DFT results

According to r2SCAN, the single Shockley stacking fault (1,3) on (0001) in SiC (P63mc) (4H polytype, Zhdanov numbers counted towards the Si face) has a fault energy per unit area of 15.2 mJ/m².